Simulation summary

CsIF6 (cesium hexafluoroiodate(V)) in R-3, no. 148, (10-10)-plane biaxial strain: +1% by DFT (PBEsol) → volume per atom 19.9 Å^3/atom
Ge4C in R3m, no. 160, (0001)-plane biaxial strain: +2% by PET-OMat-S (machine-learned potential) → volume per atom 19.6 Å^3/atom